HSE06 ΔSCF on r2SCAN+rVV10 geometries predicts that a C atom (bonded to 2 H, C and S) of intact adsorbed EtSH on bare Cu2O(111) (coverage 0.81 per nm²) (remark: its lab check passed, but had no case like this; another termination may be more stable; the surface is metastable, as it has a lower form; less sure, as electrons probably drifted into a level that the hole pulls down) has a C 1s BE (vs. E_vac of the adsorbate-free surface, one-point calibration to experiment) of 291.07 eV.
RPBE ΔSCF on r2SCAN+rVV10 geometries predicts that a C atom (in C10H8Mg; bonded to H, 2 C and Mg; one of 5 alike) of reacted MgCp2 (split into C10H8Mg (on Ta) and 2 × H (on Ta)) on adsorbate-free Ta(110) (adsorbed at a surface density of 0.81 × 10¹⁴ per cm²) (remark: its lab check passed, but had no case like this; other products may be lower) has a C 1s binding energy (referenced to the Fermi level, calibrated to one measured line) of 284.40 eV.
r2SCAN ΔSCF on r2SCAN+rVV10 geometries gives a C atom (bonded to 3 H and C; one of 3 alike) of intact adsorbed tBuNHNH2 on bare Cu(111) (coverage 1.14 per nm²) (remark: its lab check passed, but had no case like this; the hole is probably overscreened in this small cell) a C 1s binding energy (referenced to the Fermi level, calibrated to one measured line) of 285.44 eV.
r2SCAN ΔSCF on r2SCAN+rVV10 geometries predicts that a C atom (bonded to 2 C and F; one of 2 alike) of intact adsorbed hexafluorobutadiene on bare anatase TiO2(101) (coverage 0.86 per nm²) (remark: its lab check passed, but had no case like this; at best metastable, as a reacted form is lower) has a C 1s BE (vs. E_vac of the adsorbate-free surface, one-point calibration to experiment) of 293.51 eV.
r2SCAN ΔSCF on r2SCAN+rVV10 geometries gives a C atom (bonded to 3 H and C; C-C 1.49 Å) of intact adsorbed acetylacetone (enol) on adsorbate-free Pt(111) (adsorbed at a surface density of 0.94 × 10¹⁴ per cm²) (remark: its lab check passed, but had no case like this) a C 1s binding energy (referenced to the Fermi level, calibrated to one measured line) of 284.52 eV.
r2SCAN ΔSCF on r2SCAN+rVV10 geometries predicts that a C atom (bonded to 3 H and Al) of intact adsorbed AlMeCl2 on (OH + H)/Si(100)-(2×1) (one pair per dimer, all OH on one side of the row) (adsorbed at a surface density of 0.85 × 10¹⁴ per cm²) (remark: its lab check passed, but had no case like this; the surface is metastable, as it has a lower form) has a C 1s BE (vs. E_vac of the adsorbate-free surface, one-point calibration to experiment) of 288.23 eV.
RPBE ΔSCF on r2SCAN+rVV10 geometries gives a C atom (bonded to H, 2 C and Ni) of intact adsorbed NiCp2 on adsorbate-free Mo(110) (adsorbed at a surface density of 0.89 × 10¹⁴ per cm²) (remark: its lab check passed, but had no case like this; partly dissociated, with a bond stretched by over 18%; at best metastable, as a reacted form is lower) a C 1s binding energy (referenced to the Fermi level, calibrated to one measured line) of 284.13 eV.
HSE06 ΔSCF on r2SCAN+rVV10 geometries predicts that a surface C atom (bonded to H and 3 C; 0.1 Å above the adsorbate-free surface's top heavy atom) beside reacted acetylacetone (enol) (split into C5H7O2 (on C) and H (on C)) on bare (100) face of diamond, reconstructed 2×1 with symmetric dimers (adsorbed at a surface density of 0.99 × 10¹⁴ per cm²) (remark: other products may be lower) has a C 1s BE (vs. E_vac of the adsorbate-free surface, one-point calibration to experiment) of 290.24 eV and a C 1s chemical shift referenced to the substrate's own C 1s line of -0.76 eV.